First-principles data

Within r2SCAN+rVV10, non-crystalline Ti₁₅.₅W₆.₇Si₄.₆Nb₃.₇O₆₉.₅ (remark: a learned potential made the glass) is found to have a mean Z*_Nb of 6.34 e, a mean Z*_O of -2.33 e, a mean Z*_Si of 4.15 e, a mean Z*_Ti of 5.20 e and a mean Z*_W of 5.91 e.

non-crystalline Sn₂₂.₅Si₉.₂Zn₂.₄O₆₅.₉ was studied in r2SCAN+rVV10 (remark: a learned potential made the glass), where its mean Z*_O equals -1.92 e, its mean Z*_Si equals 3.35 e, its mean Z*_Sn equals 3.99 e and its mean Z*_Zn equals 2.25 e.

non-crystalline Si₁₉.₈Al₁₆.₂O₆₄ was studied in r2SCAN+rVV10 (remark: a learned potential made the glass), where its mean Z*_Al equals 2.72 e, its mean Z*_O equals -1.68 e and its mean Z*_Si equals 3.19 e.

Within r2SCAN+rVV10, non-crystalline Si₂₆.₉B₁₁.₅O₄₂.₅N₁₉.₁ (remark: a learned potential made the glass) is found to have a mean Z*_B of 2.07 e, a mean Z*_N of -2.00 e, a mean Z*_O of -1.70 e and a mean Z*_Si of 3.21 e.

non-crystalline Al₂₉.₂P₄.₅Si₃.₇O₆₂.₅ was studied in r2SCAN+rVV10 (remark: a learned potential made the glass), where its mean Z*_Al equals 2.74 e, its mean Z*_O equals -1.73 e, its mean Z*_P equals 3.54 e and its mean Z*_Si equals 3.12 e.

Within r2SCAN+rVV10, non-crystalline Ta₂₅.₁La₄.₈O₇₀.₁ (remark: a learned potential made the glass) is found to have a mean Z*_La of 4.52 e, a mean Z*_O of -2.46 e and a mean Z*_Ta of 5.99 e.

non-crystalline Si₁₄.₁B₁₂.₆Al₁₀.₄O₆₂.₈ was studied in r2SCAN+rVV10 (remark: a learned potential made the glass; the cells have voids), where its mean Z*_Al equals 2.68 e, its mean Z*_B equals 2.17 e, its mean Z*_O equals -1.60 e and its mean Z*_Si equals 3.18 e.

non-crystalline In₂₁.₉Sn₈.₅W₄.₉O₆₄.₇ was studied in r2SCAN+rVV10 (remark: a learned potential made the glass), where its mean Z*_In equals 3.42 e, its mean Z*_O equals -2.15 e, its mean Z*_Sn equals 4.09 e and its mean Z*_W equals 5.95 e.

amorphous Al32Ge7Te61 oxide was studied in r2SCAN+rVV10 (remark: a learned potential made the glass), where its mean Z*_Al equals 3.03 e, its mean Z*_Ge equals 3.64 e, its mean Z*_O equals -1.97 e and its mean Z*_Te equals 3.95 e.

Within r2SCAN+rVV10, non-crystalline Hf₁₈.₃Si₈.₁Al₃.₇Ti₃.₇O₆₆ (remark: a learned potential made the glass) is found to have a mean Z*_Al of 3.02 e, a mean Z*_Hf of 4.82 e, a mean Z*_O of -2.20 e, a mean Z*_Si of 3.58 e and a mean Z*_Ti of 4.43 e.

Within r2SCAN+rVV10, non-crystalline Ta₁₆.₉Nb₁₁.₇O₇₁.₄ (remark: a learned potential made the glass) is found to have a mean Z*_Nb of 6.20 e, a mean Z*_O of -2.51 e and a mean Z*_Ta of 6.32 e.

Within r2SCAN+rVV10, non-crystalline Si₁₃.₄B₁₃.₁Al₁₀.₈O₆₂.₇ (remark: a learned potential made the glass) is found to have a mean Z*_Al of 2.72 e, a mean Z*_B of 2.17 e, a mean Z*_O of -1.61 e and a mean Z*_Si of 3.19 e.

non-crystalline In₂₆.₈Sn₁₁O₆₂.₂ was studied in r2SCAN+rVV10 (remark: a learned potential made the glass), where its mean Z*_In equals 3.30 e, its mean Z*_O equals -2.14 e and its mean Z*_Sn equals 4.04 e.

non-crystalline gallium-antimony-selenium (17 at.% Ga, 23 at.% Sb and 60 at.% Se) was studied in r2SCAN+rVV10 (remark: a learned potential made the glass), where its mean Z*_Ga equals 2.57 e, its mean Z*_Sb equals 3.11 e and its mean Z*_Se equals -1.93 e.

Within r2SCAN+rVV10, non-crystalline Zn₂₃.₁Ge₁₂.₈Mg₃.₉Ga₃O₅₇.₂ (remark: a learned potential made the glass) is found to have a mean Z*_Ga of 2.90 e, a mean Z*_Ge of 3.35 e, a mean Z*_Mg of 2.11 e, a mean Z*_O of -1.91 e and a mean Z*_Zn of 2.14 e.

non-crystalline In₂₅.₉Ga₉.₄Sn₃.₉O₆₀.₈ was studied in r2SCAN+rVV10 (remark: a learned potential made the glass), where its mean Z*_Ga equals 3.02 e, its mean Z*_In equals 3.27 e, its mean Z*_O equals -2.12 e and its mean Z*_Sn equals 4.03 e.

Within r2SCAN+rVV10, non-crystalline Ta₁₇.₄Ba₆.₄Ga₅.₇Ge₄O₆₆.₅ (remark: a learned potential made the glass) is found to have a mean Z*_Ba of 2.86 e, a mean Z*_Ga of 3.21 e, a mean Z*_Ge of 3.59 e, a mean Z*_O of -2.23 e and a mean Z*_Ta of 5.59 e.

amorphous Hf80Lu12Ti8 oxide was studied in r2SCAN+rVV10 (remark: a learned potential made the glass), where its mean Z*_Hf equals 5.01 e, its mean Z*_Lu equals 3.89 e, its mean Z*_O equals -2.51 e and its mean Z*_Ti equals 4.81 e.

non-crystalline Ta₁₅.₆Si₉.₉Nb₄.₅O₇₀ was studied in r2SCAN+rVV10 (remark: a learned potential made the glass), where its mean Z*_Nb equals 5.74 e, its mean Z*_O equals -2.23 e, its mean Z*_Si equals 3.88 e and its mean Z*_Ta equals 5.86 e.

Within r2SCAN+rVV10, non-crystalline Si₁₃.₃Nb₁₀.₁Ge₈.₂O₆₈.₄ (remark: a learned potential made the glass; the cells have voids) is found to have a mean Z*_Ge of 3.49 e, a mean Z*_Nb of 5.05 e, a mean Z*_O of -1.87 e and a mean Z*_Si of 3.60 e.

a-Ta0.73Ti0.27Ox was studied in r2SCAN+rVV10 (remark: a learned potential made the glass), where its mean Z*_O equals -2.60 e, its mean Z*_Ta equals 6.39 e and its mean Z*_Ti equals 5.30 e.

Within r2SCAN+rVV10, non-crystalline Ti₁₉.₅Bi₁₆.₆O₆₃.₉ (remark: a learned potential made the glass) is found to have a mean Z*_Bi of 4.41 e, a mean Z*_O of -2.71 e and a mean Z*_Ti of 5.09 e.

amorphous In46Ga27Zn27 oxide was studied in r2SCAN+rVV10 (remark: a learned potential made the glass), where its mean Z*_Ga equals 2.93 e, its mean Z*_In equals 3.21 e, its mean Z*_O equals -2.09 e and its mean Z*_Zn equals 2.16 e.

Within r2SCAN+rVV10, amorphous As10Se76S14 (remark: a learned potential made the glass) is found to have a mean Z*_As of 1.71 e, a mean Z*_S of -0.43 e and a mean Z*_Se of -0.14 e.

Within r2SCAN+rVV10, non-crystalline Hf₂₃.₅Al₁₇.₇O₂₉.₄N₂₉.₄ (remark: a learned potential made the glass) is found to have a mean Z*_Al of 2.90 e, a mean Z*_Hf of 4.63 e, a mean Z*_N of -2.98 e and a mean Z*_O of -2.43 e.

Within r2SCAN+rVV10, non-crystalline Sn₁₃.₆Ga₁₃.₂Zn₁₃.₂O₆₀.₁ (remark: a learned potential made the glass) is found to have a mean Z*_Ga of 3.00 e, a mean Z*_O of -2.04 e, a mean Z*_Sn of 3.98 e and a mean Z*_Zn of 2.19 e.

Within r2SCAN+rVV10, non-crystalline In₁₇.₈Ga₁₆.₆Zn₇O₅₈.₆ (remark: a learned potential made the glass) is found to have a mean Z*_Ga of 2.94 e, a mean Z*_In of 3.25 e, a mean Z*_O of -2.07 e and a mean Z*_Zn of 2.16 e.

Within r2SCAN+rVV10, amorphous Al64Si29Mg7 oxide (remark: a learned potential made the glass) is found to have a mean Z*_Al of 2.76 e, a mean Z*_Mg of 2.04 e, a mean Z*_O of -1.74 e and a mean Z*_Si of 3.13 e.

Within r2SCAN+rVV10, amorphous Zr57Ba33Ti10 oxide (remark: a learned potential made the glass) is found to have a mean Z*_Ba of 2.80 e, a mean Z*_O of -2.43 e, a mean Z*_Ti of 4.17 e and a mean Z*_Zr of 4.79 e.

Within r2SCAN+rVV10, non-crystalline Y₁₃.₂Si₁₁.₃B₇.₅Al₅.₇O₆₂.₃ (remark: a learned potential made the glass) is found to have a mean Z*_Al of 2.75 e, a mean Z*_B of 2.25 e, a mean Z*_O of -1.88 e, a mean Z*_Si of 3.19 e and a mean Z*_Y of 3.66 e.

Within r2SCAN+rVV10, non-crystalline La₁₈Nb₆.₈Si₆.₁Bi₅O₆₄ (remark: a learned potential made the glass) is found to have a mean Z*_Bi of 3.73 e, a mean Z*_La of 4.23 e, a mean Z*_Nb of 5.27 e, a mean Z*_O of -2.36 e and a mean Z*_Si of 3.27 e.

Within r2SCAN+rVV10, amorphous Sc50Ta50 oxide (remark: a learned potential made the glass) is found to have a mean Z*_O of -2.47 e, a mean Z*_Sc of 3.97 e and a mean Z*_Ta of 5.88 e.